First-principles data

La2Co3Cu3 (space group Pmmm, orthorhombic) (-2.4% (001) biaxial strain) was studied in PET-OMat-S (machine-learned potential), where its energy relative to the unstrained cell equals 7.959 meV/atom and its mean in-plane stress, positive in tension equals -3.392 GPa. Within DFT-PBEsol, GeSi2O6 (space group C222) (+1% uniaxial strain along [001]) is found to have an energy relative to the unstrained cell of 0.332 meV/atom and a uniaxial stress, positive in tension of 0.796 GPa. A free-standing 2D crystal of SbNbTe4 (in-plane uniaxial ε = +2%, ⊥ shortest lattice translation) was studied in PET-OMat-S (machine-learned potential), where its energy relative to the unstrained cell equals 1.066 meV/atom and its uniaxial stress, positive in tension equals 0.419 N/m. SnGe5Si2 (space group R3m, rhombohedral) (-0.75% (0001) biaxial strain) was studied in PET-OMAD-S (machine-learned potential), where its energy relative to the unstrained cell equals 1.156 meV/atom and its mean in-plane stress, positive in tension equals -1.076 GPa. Within DFT (LDA), Mo2SeTe3 (space group P3m1) (-3% uniaxial strain along [0001], other dimensions held) is found to have an energy relative to the unstrained cell of 4.906 meV/atom and a uniaxial stress, positive in tension of -2.288 GPa. Within Stillinger-Weber (force field), HgZnTe2 (space group R3m, rhombohedral) (+3.6% biaxial strain parallel to (11-20), zero out-of-plane strain) is found to have an energy relative to the unstrained cell of 25.64 meV/atom and a mean in-plane stress, positive in tension of 3.535 GPa. GeSi2N4 (space group Imma) (+2.25% shear strain between [010] and [001]) was studied in GFN1-xTB (tight binding), where its energy relative to the unstrained cell equals 2.603 meV/atom and its shear stress equals 3.931 GPa. Within MEAM (force field), Fe9Co5Ni2 (space group P4/mmm, tetragonal) (-1.2% strain applied along the [100] axis) is found to have an energy relative to the unstrained cell of 0.327 meV/atom and a uniaxial stress, positive in tension of -0.767 GPa.